Computed values

Compound & Case & Method & Remark & Optical effective mass along a (undoped host with as many electrons in rigid bands) [m_e] & Optical effective mass along b (undoped host with as many electrons in rigid bands) [m_e] & Optical effective mass normal to a and b (undoped host with as many electrons in rigid bands) [m_e] \\
\hline
β-Ga2O3 (C2/m) with Cl on 1.67% of the O sites (9.5×10²⁰ cm⁻³) & periodic array of neutral dopants, site beside 3 Ga (1 of them tetrahedral), at the undoped r2SCAN lattice, no spin-orbit coupling & HSE06 on r2SCAN geometries & this method missed its lab check & 0.424 & 0.410 & 0.405 \\